DFT results

Crystal, Space group, Method, Result
hafnium tin carbide MAX phase, "P6_3/mmc, No. 194", DFT-r2SCAN, N(E) within ~0.2 eV of EF 0.350 states/eV per atom
Ga2Pd, "I4/mcm, No. 140", r2SCAN+SOC, N(E) within ~0.2 eV of EF 0.353 states/eV per atom
IrPd7, "Fm-3m, No. 225", optB86b-vdW+SOC, N(E) within ~0.2 eV of EF 1.703 states/eV per atom
HfTi2Zn, "P4/mmm, No. 123", AM05, N(E) within ~0.2 eV of EF 1.134 states/eV per atom; avg. Fermi velocity vF 2.468 10⁵ m/s
CdCuLa2Si2, "P-6m2, No. 187", DFT-PBEsol, N(E) within ~0.2 eV of EF 0.841 states/eV per atom; polycrystalline shear modulus in the Voigt-Reuss-Hill approximation 38.60 GPa; aggregate Young's modulus Y (VRH) 99.52 GPa; elastic tensor component C11 156.6 GPa; elastic tensor component C12 56.29 GPa; elastic tensor component C13 60.51 GPa
AlGaRh4Sn2, "Pmmm, No. 47", DFT-PBEsol, N(E) within ~0.2 eV of EF 0.361 states/eV per atom; polycrystalline shear modulus in the Voigt-Reuss-Hill approximation 59.80 GPa; aggregate Young's modulus Y (VRH) 162.2 GPa; Poisson's ratio νH in the Hill approximation 0.356; isotropic aggregate VP 5.101 km/s; polycrystalline transverse sound velocity 2.413 km/s
Ti2ZrVGe2, P-4m2, HSEsol, N(E) within ~0.2 eV of EF 0.619 states/eV per atom
Al4CdN4Te, "R3m, No. 160", mBEEF, N(E) within ~0.2 eV of EF 0.130 states/eV per atom